Computed values

According to PBE+D3(BJ), a sheet of titanium(IV) selenide (TiSe2) (two layers, parallel, Se over Se) has a density of states within about 0.2 eV of the Fermi energy of 0.289 states/eV per atom and a binding energy per unit area between the two layers of 0.352 J/m2.
According to PBE+D3(BJ), a sheet of niobium disulphide (NbS2) (two layers, parallel, S over a hollow) has a density of states within about 0.2 eV of the Fermi energy of 0.849 states/eV per atom and a binding energy per unit area between the two layers of 0.527 J/m2.
At the vdW-DF level, a sheet of VTeSe (two layers, parallel, Se over Te) (remark: doubtful) shows a density of states within about 0.2 eV of the Fermi energy of 0.251 states/eV per atom and an electron spin polarization in an energy window around E_F of -20.49 %.
According to r2SCAN+D3(BJ), a sheet of tantalum(IV) sulfide (TaS2) (two layers, parallel, S over Ta) has a density of states within about 0.2 eV of the Fermi energy of 0.508 states/eV per atom and a binding energy per unit area between the two layers of 0.419 J/m2.